First-principles data

Within HSE06+D3(BJ), Sn2GeS2Se4 in P3m1, trigonal is found to have a theoretical electronic band gap of 0.64 eV. LaRuNAs in P4/nmm was studied in PET-OMat-S (machine-learned potential), where its volume per atom equals 17.5 Å³ per atom. PRhF6 in R-3, rhombohedral was studied in DFT-HSE06, where its highest spin moment of any atom equals 1.761 Bohr magnetons. Within PET-OMat-S (machine-learned potential), Mg2CdHgZnS5 in Cm is found to have a ΘD (elastic) of 257.5 K. Within DFT-r2SCAN, Cs2CaCd2Se4 (cesium calcium cadmium selenide) in C2/m, monoclinic is found to have an ε(0) of 10.5. CsK3Au2Sb2 (cesium potassium gold antimonide) in Pm, monoclinic was studied in MACE-MPA-0 (machine-learned potential), where its GH equals 7.48 GPa, its polycrystalline Young's modulus (Hill) equals 19.84 GPa, its Hill-averaged Poisson ratio equals 0.326, its longitudinal wave velocity of the polycrystalline aggregate equals 2.412 km s⁻¹, its transverse sound velocity vt of the polycrystalline aggregate equals 1.225 km s⁻¹ and its ΘD (elastic) equals 122.7 K. Within DFT-r2SCAN, GeSiO4 in Pmmm, orthorhombic is found to have a theoretical minimum direct band gap of 3.947 eV. Within DFT-HSE06, the Zr-Ta-Ir compound ZrTaIr6 in P4/mmm, tetragonal (remark: doubtful: it includes the strain energy of another functional's geometry) is found to have a formation enthalpy of -0.90 eV atom⁻¹.